* monoclinic Fe3MoB4 in Cm: DFT (PBEsol) computed band gap 0.00 eV